First-principles data

DFT-r2SCAN run on NiGe on diamond(110) finished: interface energy per unit area = 3.94 J/m^2
DFT-r2SCAN run on PdZn on 6H-SiC(0001) finished: interface energy per unit area = 1.71 J/m^2
DFT-r2SCAN run on Hf5Si3 in contact with Si(001), with As segregation finished: interface energy per unit area = 0.85 J/m^2
DFT-r2SCAN run on ZrB2 in contact with AlGaN2(0001) finished: interface energy per unit area = 0.47 J/m^2
DFT-r2SCAN run on VP4 in contact with β-Ga2O3(010) finished: interface energy per unit area = 1.59 J/m^2
DFT-r2SCAN run on PtGa2 in contact with InAlP2(110) finished: interface energy per unit area = 0.76 J/m^2
DFT-r2SCAN run on Pd5In3 in contact with InGaAs2(001) finished: interface energy per unit area = 0.79 J/m^2
DFT-r2SCAN run on Ti in contact with ZnSe(001) finished: interface energy per unit area = -0.44 J/m^2
DFT-r2SCAN run on YGa in contact with InAs(110) finished: interface energy per unit area = -0.72 J/m^2
DFT-r2SCAN run on Pt2Ga3 on AlN(10-10) finished: interface energy per unit area = 1.53 J/m^2
DFT-r2SCAN run on ScNi2Ga in contact with InAlAs2(001) finished: interface energy per unit area = 0.02 J/m^2
DFT-r2SCAN run on Ho in contact with AlP(001) finished: interface energy per unit area = -2.40 J/m^2
DFT-r2SCAN run on Mo5Si3 in contact with Si(111), with Er segregation finished: interface energy per unit area = 0.72 J/m^2
DFT-r2SCAN run on Pd3B in contact with H-terminated diamond(110) finished: interface energy per unit area = 0.53 J/m^2
DFT-r2SCAN run on Mo3Ga in contact with InP(001) finished: interface energy per unit area = 0.84 J/m^2
DFT-r2SCAN run on Mo on AlGaN2(0001) finished: interface energy per unit area = 2.10 J/m^2
DFT-r2SCAN run on NbRh in contact with 4H-SiC(0001) finished: interface energy per unit area = 0.41 J/m^2
DFT-r2SCAN run on Ti2Ga3 on N-terminated diamond(111) finished: interface energy per unit area = 4.49 J/m^2
DFT-r2SCAN run on PtSn2 in contact with O-terminated diamond(110) finished: interface energy per unit area = 1.43 J/m^2
DFT-r2SCAN run on PtCoO2 in contact with ZnS(110) finished: interface energy per unit area = -0.71 J/m^2
DFT-r2SCAN run on ScGe in contact with AlP(110) finished: interface energy per unit area = -0.38 J/m^2
DFT-r2SCAN run on CaGe in contact with InGaP2(001) finished: interface energy per unit area = -0.39 J/m^2
DFT-r2SCAN run on Pt5Ga3 in contact with SiGe(001) finished: interface energy per unit area = -0.01 J/m^2
DFT-r2SCAN run on VSi2 in contact with diamond(110) finished: interface energy per unit area = 3.90 J/m^2